First-principles data

CuAu5 (10-10) surface in P-62m, film 4.2 angstroms in thickness by r2SCAN -> surface energy 1.16 J/m2